Calculated properties

Compound, Space group, Case, Theory, Remark, Result
HfTiTe2Se2, -, sheet, DFT (LDA), doubtful: it includes the strain energy of another functional's geometry, mixing energy relative to isostructural HfTiSe₄ and HfTiTe₄ sheets 13.73 meV per atom
PdTeSe, "P3m1, No. 156", "(112̄0) facet, slab thickness = 9.8 Å", DFT-PBE, -, average nearest-neighbour interatomic distance 2.534 angstrom; slab thickness between the outermost nuclei 7.584 angstrom; separation of the closest pair of atoms 2.470 angstrom